Computed values

gas-phase reaction Si(NMe2)3(OEt) → Si(NMe2)3(OH) + C2H4 / transition-state theory on CCSD(T)//PBE0-D3(BJ) (remark: not checked against measurements) / decadic logarithm of k∞ in s⁻¹ at a temperature of 200 °C -16.6 / decadic logarithm of k∞ in s⁻¹ at a temperature of 300 °C -11.3 / decadic logarithm of k∞ in s⁻¹ at a temperature of 400 °C -7.6
gas-phase reaction Zn(NHMe)2 → ZnH(NHMe) + HN=CH2 / transition-state theory on ωB97M-V//PBE0-D3(BJ) (remark: not checked against measurements) / decadic logarithm of k∞ in s⁻¹ at a temperature of 200 °C -7.4 / decadic logarithm of k∞ in s⁻¹ at a temperature of 300 °C -3.8 / decadic logarithm of k∞ in s⁻¹ at a temperature of 400 °C -1.2
the gas-phase reaction SiCl3(NHiPr) → SiCl3(NH2) + propene / transition-state theory on CCSD(T)//PBE0-D3(BJ) (remark: not checked against measurements) / decadic logarithm of k∞ in s⁻¹ at a temperature of 200 °C -20.0 / decadic logarithm of k∞ in s⁻¹ at a temperature of 300 °C -14.2 / decadic logarithm of k∞ in s⁻¹ at a temperature of 400 °C -10.0
gas-phase reaction Mo(NtBu)2H(NMe2) → Mo(NtBu)2 + HNMe2 / transition-state theory on PBE0-D3(BJ) (remark: not checked against measurements; the saddle lies below the separated products; a ground state's spin is unsure; the products need a change of spin) / decadic logarithm of k∞ in s⁻¹ at a temperature of 200 °C -10.1 / decadic logarithm of k∞ in s⁻¹ at a temperature of 300 °C -4.9 / decadic logarithm of k∞ in s⁻¹ at a temperature of 400 °C -1.3
gas-phase reaction Si(NHtBu)(OMe)3 → Si(NH2)(OMe)3 + Me2C=CH2 / transition-state theory on CCSD(T)//PBE0-D3(BJ) (remark: not checked against measurements) / decadic logarithm of k∞ in s⁻¹ at a temperature of 200 °C -20.0 / decadic logarithm of k∞ in s⁻¹ at a temperature of 300 °C -14.1 / decadic logarithm of k∞ in s⁻¹ at a temperature of 400 °C -9.9
the gas-phase reaction La(iPr)3 → LaH(iPr)2 + propene / transition-state theory on CCSD(T)//PBE0-D3(BJ) (remark: not checked against measurements; the saddle lies below the separated products) / decadic logarithm of k∞ in s⁻¹ at a temperature of 200 °C 6.2 / decadic logarithm of k∞ in s⁻¹ at a temperature of 300 °C 7.5 / decadic logarithm of k∞ in s⁻¹ at a temperature of 400 °C 8.4
gas-phase reaction TeH(iPr) → Te + C3H8 / transition-state theory on ωB97M(2)//PBE0-D3(BJ) (remark: not checked against measurements; the products need a change of spin) / decadic logarithm of k∞ in s⁻¹ at a temperature of 200 °C -4.6 / decadic logarithm of k∞ in s⁻¹ at a temperature of 300 °C -1.5 / decadic logarithm of k∞ in s⁻¹ at a temperature of 400 °C 0.7
gas-phase reaction GaH2(NEt2) → GaH3 + EtN=CHMe / transition-state theory on r2SCAN-D4//PBE0-D3(BJ) (remark: not checked against measurements; the saddle lies below the separated products) / decadic logarithm of k∞ in s⁻¹ at a temperature of 200 °C -0.8 / decadic logarithm of k∞ in s⁻¹ at a temperature of 300 °C 1.7 / decadic logarithm of k∞ in s⁻¹ at a temperature of 400 °C 3.4